First-principles data

DFT (PBEsol) run on Pb2CdS2Se (#164), neutral vacancy on the S sublattice, 24-atom supercell, referenced to the pure elements (remark: doubtful) finished: formation energy = 2.2 eV
MACE-MPA-0 (machine-learned potential) run on SnSi5C6 (#156), neutral C self-interstitial, 36-atom supercell, referenced to the pure elements finished: formation energy = 3.2 eV
PET-OMat-S (machine-learned potential) run on YSc5N6 (C2/m), neutral Li interstitial, 24-atom cell, from the pure elements finished: formation energy = 2.6 eV
optB88-vdW run on niobium molybdenum sulfide (NbMoS4) (#187), neutral antisite Mo on the Nb sublattice, 24-atom supercell, referenced to the pure elements (remark: doubtful: it includes the strain energy of another functional's geometry) finished: formation energy = 0.4 eV